Calculated properties

At the RPBE on rescaled r2SCAN geometries level, the B-H pair (interstitial B and interstitial H) in Ru (P63/mmc) (96-site supercell) (remark: not checked against measurements; only an order of magnitude, with no vibrational entropy) shows a log10 of the equilibrium pairing constant (the pairs' concentration over the product of the lone atoms', all per host atom, in dilute solution at 100 °C) of 0.6 and a log10 of the equilibrium pairing constant (the pairs' concentration over the product of the lone atoms', all per host atom, in dilute solution at 400 °C) of 0.5.